Computed values

| crystal | symmetry | system | method | remark | result |
|---|---|---|---|---|---|
| tin zirconium selenide (Sn₂Zr₃Se₈) | C2/m, No. 12 | - | r2SCAN0 | - | calculated maximum bandgap in the neighbourhood of the Fermi energy 1.995 eV; calculated energy of the lowest unoccupied state relative to the highest occupied state 1.995 eV |
| melilite-type K₂CoV₂O₇ | - | point defect Cuᵢ⁰, 24 atoms per supercell | DSH | doubtful | calculated maximum bandgap in the neighbourhood of the Fermi energy 3.498 eV |
| tantalum niobium nitride (TaNb₇N₄) | P3m1, No. 156 | point defect O_{N} (site 2 of 4), 1 of 16 replaced | PBEsol | - | energy of substitution -0.21 eV |
| Pt₃SnSeS₇ | Cm, No. 8 | point defect Vac_{Pt}⁰ (site 1 of 3), relative to the pure elements, supercell of 24 atoms | r2SCAN+rVV10 | - | E_form 3.92 eV |
| magnesium hafnium tin oxide (Mg₂HfSnO₆) | R3, No. 146 | point defect Hf_{Sn}⁰, 40 atoms per supercell | r2SCAN+D3(BJ)-ATM | - | calculated maximum bandgap in the neighbourhood of the Fermi energy 4.802 eV; calculated energy of the lowest unoccupied state relative to the highest occupied state 4.802 eV |
| Cs2Sr2AsBi | P4mm | Ge substituting for Bi, 1 in 4 | MS0 | doubtful: it includes the strain energy of another functional's geometry | energy of substitution 1.96 eV |
| Y3AgZn2 | P4/mmm | (101) surface, 10.1 Å film | MS-B86bl | - | electron work function 3.19 eV |
| Y4PtAu3 | Pmm2 | Cu substituting for Au (site 1 of 3), 1 in 12 | PET-MAD-S 1.6 (machine-learned potential) | - | energy of substitution 1.31 eV |
| lanthanum yttrium oxide (La₅YO₉) | P31m, No. 157 | point defect Ca_{La} (7-fold site), 1 of 10 replaced | r2SCAN | - | length of lattice vector a 6.728 Å; c lattice constant 6.039 Å; average nearest-neighbor distance at the 7-coordinate dopant site 2.546 Å; lattice volume change on a per-atom basis -0.776 % |
| ScAgGa | P63/mmc | (11-20) surface, 6.7 Å film | r2SCAN | - | electron work function 4.39 eV |
| In₆P₄AsSb | P3m1, No. 156 | point defect Si_{As}, 1 of 4 replaced | r2SCAN | doubtful: the moment doesn't fit the electron count, so bands are partly filled on this k-mesh | total spin moment m_s of the cell 0.556 Bohr magnetons; maximum site-projected spin moment 0.066 Bohr magnetons |
| bismuth rhodium fluoride (BiRhF₆) | R-3, No. 148 | point defect Co_{Rh}, 1 of 4 replaced | r2SCAN | doubtful: the run may have ended in a false, metastable or unconverged electronic or spin state | energy of substitution -1.25 eV |
| PbCO₂Cl | C2/m, No. 12 | (110) face, 16.6 Å slab | HSE12s | - | CBM depth below vacuum 2.98 eV |
| magnesium rhodium germanide (MgRh₄Ge₆) | I-42m, No. 121 | (001) face, 13.6 Å slab | rev-vdW-DF2 | doubtful: it includes the strain energy of another functional's geometry | specific surface energy 1.44 J m-2 |
| TaBSe | R-3m, No. 166 | two-dimensional crystal, 2L | v2-sregTM | doubtful | electron work function 4.83 eV |
| Sn₅CdTe₃Se₃ | P1, No. 1 | - | HSE06 | doubtful: it includes the strain energy of another functional's geometry | E_mix (ref. Sn₅CdSe₆ and Sn₅CdTe₆, both C2/m) 3.798 meV/atom |